| formula | space group | method | stiffness matrix element C44 [GPa] |
|---|---|---|---|
| Ni9Pt2Pd | P4/mmm, #123 | PET-OMat-S (machine-learned potential) | 115.0 |